Within r²SCAN, the Σ31 (7-32)[11-2] symmetric tilt grain boundary in fcc Rh is found to have a minimum Rh-Rh distance of 2.40 Å.